SnGe9 in Imm2 / PBEsol / density of states within about 0.2 eV of the Fermi energy: 0.032 states/eV per atom
In4AsSb3 in P-43m, lattice parameters set to Ga4AsSb3 values / HSE06 / calculated band-gap energy: 0.86 eV